Simulation summary

At the HSE06 ΔSCF on r2SCAN+rVV10 geometries level, a B atom (in C6H19BHfN3O2; bonded to 2 O, and to O of the surface) of the adsorbed product of the step B-O-H* + Hf(NMe2)4 → B-O-Hf(NMe2)3* + HNMe2 (earlier: BCl3 binds at O-H and loses Cl as HCl, then H2O replaces the grafted group's Cl with OH, releasing HCl (twice)) on α-cristobalite SiO2(101) with 4.9 single silanols per nm² (coverage 0.61 per nm²) (remark: its lab check passed, but had no case like this; the product may have lower forms; less sure, as electrons probably drifted into a level that the hole pulls down) shows a B 1s core-level binding energy (CLBE, from the surface's pre-adsorption vacuum level, aligned to one measured peak) of 198.26 eV.
At the optB88-vdW//rev-vdW-DF2 level, the SiFI3* → SiI3* + F* step on the Si-terminated PtSi(011) slab (axes b < a < c) (remark: not checked against measurements; a pose with a barely broken bond is lower) shows a reaction energy for separately adsorbed reactants and products of -1.44 eV.
According to TASK on r2SCAN+rVV10 geometries, a ferroelectric o-phase (Pca21) Hf0.5Zr0.5O2 (001) layer between two grounded Re (0001) contacts (hcp rhenium strained onto a cation-ordered film of 8 cation planes, sharp-interface monodomain model, polarization relative to the cubic CaF₂-type structure) (remark: the same calculation in HSE06 missed its lab check; the electrode is strained by up to 5.5%) has an electron Schottky barrier height with polarization pointing away from the interface of 1.97 eV, an electron barrier height for polarization directed toward the interface of 2.65 eV, a hole injection barrier at the electrode from which the polarization points away of 3.40 eV and an E_F − E_V at the interface that the polarisation points towards of 2.72 eV.
According to HSE06 on r2SCAN geometries, a Ga atom (bonded to 4 O; 3.00 Å from the defect) at interstitial H (charge +1; as a hydroxyl; nearest metals Ga at 2.4 Å, Zn at 2.5 Å, Zn at 2.7 Å, Zn at 2.8 Å and Ga at 3.0 Å) in InGaZnO4 in the amorphous state (remark: such values missed their lab check; a learned potential made the glass) has a ⁷¹Ga NMR quadrupolar coupling parameter C_Q of 23.3 MHz.
According to r2SCAN, a Ga atom (bonded to 4 O at 1.79 to 1.90 Å) in a-InGaZnO (In:Ga:Zn = 1:1:4) (quenched sample no. 4, free of defects) (remark: such values missed their lab check; a learned potential made the glass; the sign means little, as η is near 1) has a ⁷¹Ga NMR quadrupolar coupling parameter C_Q of 14.3 MHz and a quadrupolar asymmetry parameter η_Q of 0.99.
According to r2SCAN, the symmetric tilt grain boundary on the (203) plane about the [010] axis in WSi2 (C11b structure) (remark: a lower structure may exist) has a maximum interstitial hole radius (hole center to nearest nucleus) of 2.15 Å.
At the r2SCAN level, substitutional S in diamond cubic elemental silicon (+1 charge state with 1 unpaired e⁻) shows a nearest-neighbor S–Si distance of 2.40 Å, a S–Si stretching force constant for the nearest Si atom of 2.0 eV/Å², a d(S–Si) for the 2nd–4th nearest Si atoms of 2.47 Å and a k_stretch(S–Si) for the 2nd–4th closest Si atoms to S of 0.1 eV/Å².
According to rev-vdW-DF2 on r2SCAN+rVV10 geometries, the reaction Si-C + NH3 → Si-NH2 + H-C of one molecule with one Si-C bond in a-SiBCN containing 8 at.% H (Si28B24N54C8H10 cell) (one bond chosen for a low TS, 1.93 Å long, coordination 3 N + 1 C at the attacked Si and 2 B + 2 Si at the leaving C, angles to the bond at that C 95°, 112°, 129°) (remark: not checked against measurements; the glass is a bond-switching model; this glass's gap and easiest reactions may be those of defects) has an energy of the pre-reaction complex relative to the gas-phase molecule and the bare glass of -0.70 eV.
According to PBEsol, a suspended 0.44 nm diameter [111]-oriented nanowire of platinum (Pt) [Fm-3m, No. 225] (7 atoms per period) has a max. site magnetic moment of 0.76 Bohr magnetons, a minimum atomic magnetic moment m_min (negative when opposite to the largest moment) of 0.21 Bohr magnetons and a net total of the atom-resolved magnetic moments (7-atom cell) of 4.77 Bohr magnetons.
At the PBEsol level, Ni at the Σ5 symmetric tilt grain boundary with [001] tilt axis and (210) GB plane in bcc Mo (area per solute atom of 0.89 nm²) (remark: the same calculation in r2SCAN missed its lab check) shows a lowest segregation energy, referenced to a substitutional site in bulk Mo (negative values favour segregation) of -1.49 eV.
At the rev-vdW-DF2 level, an ordered monolayer of the phosphonic acid C6H7O3P (R-PO(OH)2 → RPO3H* + ½ H2, R = phenyl) on clean W(110) (3.54 molecules/nm², 1 per cell) shows an average number of molecule–surface bonds of 2 per molecule and a bond length ⟨r(O_mol–W_surf)⟩ of 2.13 Å.
At the r2SCAN+rVV10 on rescaled PBEsol geometries level, the step edge parallel to [010] between (100) terraces of metallic rhodium (Rh) [Fm-3m, No. 225] (no reconstruction, monolayer-high, from the (301) vicinal surface with 5.7 Å wide terraces) (remark: this method missed its lab check) shows a step formation energy E_step per unit cell along the step of 456 meV and a formation energy per unit length of step edge of 120.1 meV/Å.